Computed values

NiCuSn$_2$ (Pmma, no. 51) by HSE12 → density of electronic states g(E) within roughly 0.4 eV on either side of the Fermi level 0.335 states/eV per atom
Fe2PtNi (R-3m), (11-20) surface, 7.8 Å film by MACE-MPA-0 (machine-learned potential) → specific surface energy 2.04 J/m^2
CaSnO3 (R-3), Ru substituting for Sn, 1 in 8 by PBEsol → substitutional energy 2.92 eV
PdAuAl$_4$ (P4/mmm, no. 123), (101) face, 10.3 Å thick film by TM → work function φ 4.12 eV
NiB (I4$_1$/amd, no. 141) by HSEsol → density of electronic states g(E) within roughly 0.2 eV on either side of the Fermi level 0.420 states/eV per atom
MgMoF6 (R-3), neutral Mg-on-Mo antisite, 32-atom cell by HSE06 → total spin moment m$_s$ of the cell 4 μB
MgAg$_3$Ga$_3$ (R$\bar{3}$, no. 148), neutral vacancy on the Mg sublattice (VMg), vs. pure elements, 28 atoms/cell by LDA (remark: doubtful: it includes the strain energy of another functional's geometry) → defect formation energy 1.15 eV
CdZn$_2$Se$_3$ (I$\bar{4}$m2, no. 119), Ag atom occupying a Cd lattice site (AgCd), 1 of 5 replaced by TM (remark: doubtful: the moment doesn't fit the electron count, so bands are partly filled on this k-mesh) → total spin moment m$_s$ of the cell 0.833 μB, largest atomic spin magnetic moment 0.107 μB
Ta$_3$MoS$_6$Se$_2$ (Imm2, no. 44), N atom occupying a S lattice site (NS) (site 2 of 3), 1 of 12 replaced by HSE06+D3(BJ) → substitutional energy 1.65 eV
PbO2 (I4/m), (110) surface, 15.9 Å film by r2SCAN → ionization energy 7.94 eV
Zr$_2$InAl (I4/mmm, no. 139), (100) face, 8.6 Å thick film by optB88-vdW → density of electronic states g(E) within roughly 0.2 eV on either side of the Fermi level 0.963 states/eV per atom
Hf$_4$RuRh (P4/mmm, no. 123) by rVV10 → density of electronic states g(E) within roughly 0.4 eV on either side of the Fermi level 0.888 states/eV per atom
NpAsTe (P4/nmm, no. 129), (100) face, 4.1 Å thick film by PBEsol → work function φ 4.74 eV
LiLuSeS (P1, no. 1) by r2SCAN → computed E$_g$ 2.18 eV
CaCr$_2$Se$_4$ (P2/m, no. 10), neutral vacancy on the Se sublattice (VSe) (3-fold site), 28 atoms per supercell by r²SCAN+rVV10 → total spin moment m$_s$ of the cell 26 μB, largest atomic spin magnetic moment 3.485 μB
Eu$_2$O$_2$S (P$\bar{3}$m1, no. 164), (10$\bar{1}$1) face, 5.9 Å thick film by r2SCAN → specific surface energy 1.36 J/m^2